Calculated properties

HSE06 ΔSCF on r²SCAN+rVV10 geometries run on amorphous SiO2 after drying, with 1.4 free OH/nm² and exposed, strained Si centers, Si atom (bonded to 3 O and C, and to O of the surface) of intact adsorbed Si(nPr)(OMe)3, coverage 0.69 per nm² (remark: its lab check passed, but had no case like this; one small patch, and a learned potential made the glass; the surface is metastable, as it has a lower form) finished: core-level Si 2p3/2 binding energy (from the vacuum level of the adsorbate-free surface, calibrated to one measured line) = 108.73 eV, core-level Si 2p3/2 binding-energy shift (relative to the substrate's own line) = -0.12 eV
PBEsol ΔSCF on r²SCAN+rVV10 geometries run on clean C54 TiSi2(001) surface, surface Si atom (bonded to H, Si and 4 Ti; level with the adsorbate-free surface's top heavy atom) beside reacted trisilylamine (split into H8NSi3 (on Si and Ti) and H (on Si and Ti)), coverage 0.64 per nm² (remark: its lab check passed, but had no case like this; the thin slab distorts; the surface is metastable, as it has a lower form; other products may be lower) finished: core-level Si 2p3/2 binding energy (from the Fermi level, calibrated to one measured line) = 99.63 eV, core-level Si 2p3/2 binding-energy shift (relative to the substrate's own line) = 0.47 eV
r²SCAN ΔSCF on r²SCAN+rVV10 geometries run on Si(100)-(2×1) with two Cl atoms per dimer, one at each end, surface Si atom (bonded to 2 Si, and to N of the adsorbate; 3.4 Å below the adsorbate-free surface's top heavy atom) beside reacted NF3 (split into N (on Si) and 3 × F (on Si)), coverage 0.85 per nm² (remark: other products may be lower) finished: core-level Si 2p3/2 binding energy (from the vacuum level of the adsorbate-free surface, calibrated to one measured line) = 105.46 eV, core-level Si 2p3/2 binding-energy shift (relative to the substrate's own line) = 0.53 eV, initial-state part of the Si 2p3/2 shift (relative to the substrate's own line) = 0.22 eV, final-state (screening) part of the Si 2p3/2 shift (relative to the substrate's own line) = 0.31 eV
HSE06 ΔSCF on r²SCAN+rVV10 geometries run on bare β-Si3N4(0001), Si atom (bonded to 3 C and Cl) of intact adsorbed SiMe3Cl, coverage 0.67 per nm² (remark: its lab check passed, but had no case like this; the surface is metastable, as it has a lower form; at best metastable, as a reacted form is lower) finished: core-level Si 2p3/2 binding energy (from the vacuum level of the adsorbate-free surface, calibrated to one measured line) = 107.59 eV, core-level Si 2p3/2 binding-energy shift (relative to the substrate's own line) = 0.78 eV
PBEsol ΔSCF on r²SCAN+rVV10 geometries run on adsorbate-free CoSi2(111) cut to expose an intact Si-Co-Si sandwich layer, surface Si atom (bonded to 4 Co and 2 Si, and to Zr of the adsorbate; 1.5 Å below the adsorbate-free surface's top heavy atom) beside reacted ZrCl4 (split into Cl3Zr (on Co and Si) and Cl (on Co and Si)), coverage 0.91 per nm² (remark: its lab check passed, but had no case like this; other products may be lower) finished: core-level Si 2p3/2 binding energy (from the Fermi level, calibrated to one measured line) = 99.52 eV, core-level Si 2p3/2 binding-energy shift (relative to the substrate's own line) = -0.05 eV
RPBE ΔSCF on r²SCAN+rVV10 geometries run on clean NiSi(010) (Pnma setting, b the shortest axis), surface Si atom (bonded to 2 Ni and Si, and to 2 O of the adsorbate; 0.3 Å above the adsorbate-free surface's top heavy atom) beside reacted O3 (split into O (on Si) and 2 × O (on Ni and Si)), coverage 0.89 per nm² (remark: its lab check passed, but had no case like this; the thin slab distorts; the surface is metastable, as it has a lower form; other products may be lower) finished: core-level Si 2p3/2 binding energy (from the Fermi level, calibrated to one measured line) = 100.69 eV, core-level Si 2p3/2 binding-energy shift (relative to the substrate's own line) = 1.01 eV